zinc-blende AsB, Te_As center by DFT-r2SCAN => net atomic charge of Te from Bader analysis, defect charge state +1 0.01 e
amorphous In-Ga mixed oxide with a molar In-to-Ga ratio of 3:1, In atom (bonded to 5 O and 1 H; to 7 O without the defect; 2.28 Å from the defect) at an O vacancy holding one H (charge +1; as H on metal; the missing O was bonded to 4 In; nearest metals In at 1.9 Å, In at 2.3 Å, In at 2.6 Å, In at 2.8 Å and In at 3.3 Å) by HSE06 on r2SCAN geometries (remark: such values missed their lab check, which had only other elements; a learned potential made the glass) => ¹¹⁵In C_Q -134 MHz